ring-C6 adsorbed on Rh(211), ring-C6: a ring of bare carbon atoms by rev-vdW-DF2 -> net adsorbate charge (Bader partitioning of the electron density) -1.12 e, work function change upon adsorption at one adsorbate per 1.07 nm² 0.16 eV, highest unscaled harmonic adsorbate frequency ω_max 1107 1/cm
bare Ru(0001) against SiOCH (modelled by methylated amorphous SiO2 with 2.8 Si-CH3 and 1.4 OH per nm²), initial uptake of bis(ethylcyclopentadienyl)ruthenium with no inhibitor, precursor gas at 10 Pa by transition-state theory on r2SCAN+rVV10 (no better than guessing on published processes) (remark: this method missed its lab check on sticking probabilities; first steps on ideal surfaces, not a film's selectivity; one patch of a glass that a learned potential made; the slab may have a lower form; this approach missed its lab check on selectivity; uptake on Ru(0001) may be too high; uptake on SiOCH may be too high) -> log10 of the relative uptake rate on Ru(0001) versus SiOCH at 250 °C 18.6, log10 of the relative uptake rate on Ru(0001) versus SiOCH at 350 °C 15.6
Pca2₁ HfO2 with 12.5% Ti on the cation sites, zero stress, single Hf28Ti4O64 SQS, homogeneous polarization switching via the tetragonal phase by LDA (remark: the same calculation in r2SCAN+rVV10 missed its lab check; the tetragonal structure is distorted; real films switch at far lower fields) -> Ec (intrinsic, max. path slope, forward) 15.6 MV/cm, Ec,int from the path's maximum slope, backward direction 18.6 MV/cm
Pca2₁ ZrO2 with 3.12% Cd on cation sites, compensated by vacancies on 1.56% of O sites, cell relaxed to zero stress, single Zr31CdO63 SQS, all units switched together through Pbcm, oxygen penetrating the cation planes by PBEsol (remark: the same calculation in r2SCAN+rVV10 missed its lab check; real films switch at far lower fields) -> Ec (intrinsic, max. path slope, forward) 14.9 MV/cm, Ec,int from the path's maximum slope, backward direction 14.9 MV/cm
Al7BN8 [Cm], point defect Mg_B, chemically ordered alloy by HSE06 (remark: a further charge may be stable; not checked against measurements) -> max. stable charge state q 0.00 e, minimum stable charge state -1 e
gas-phase reaction MoCl5 + SiH3NHSiH3 → Mo(N(SiH3)2)Cl4 + HCl, second reactant: a molecular model of an imide bridge; surface modeled: silicon nitride by transition-state theory with Eckart tunneling on r2SCAN-D4//ωB97X-D3(BJ) (ωB97X-V for some structures) (remark: not checked against measurements) -> log₁₀[k∞(100 °C)/(cm³ molec⁻¹ s⁻¹)] -20.0, log₁₀[k∞(200 °C)/(cm³ molec⁻¹ s⁻¹)] -19.2, log₁₀[k∞(300 °C)/(cm³ molec⁻¹ s⁻¹)] -18.6, log₁₀[k∞(400 °C)/(cm³ molec⁻¹ s⁻¹)] -18.1
SiGe (F-43m) with Al on 3.12% of the Si sites (7.3×10²⁰ cm⁻³), ordered alloy, periodic array of neutral dopants, at the undoped r2SCAN lattice, no spin-orbit coupling by LAK on r2SCAN geometries (remark: the same calculation in HSE06 missed its lab check) -> computed band gap change of the undoped host at the same hole concentration in a jellium background 0.015 eV, Drude effective mass of the pure host with as many valence-band holes on a homogeneous negative background 0.335 m0, ħω_p (unscreened, undoped host with jellium background, equal hole density) 1.74 eV
SiO2 on Si(001) (model 2), Si atom (bonded to 1 O at 1.61 Å, 1 Cl at 2.26 Å and 2 Si at 2.39 to 2.40 Å; bonded to the added Cl; 1.5 Å into the Si from the interface) at a regular Si-Si bond with added Cl (charge +1; 1.5 Å into the Si from the interface) in a stack by r2SCAN ΔSCF on HSE06 geometries (remark: atoms' shifts narrowly missed their lab check; one small model of the interface; the named bond stays whole, and another breaks; the frozen core made Si's shifts 12% too large in test molecules) -> Si 2p binding energy shift with respect to the average in the interior of defect-free silicon 2.46 eV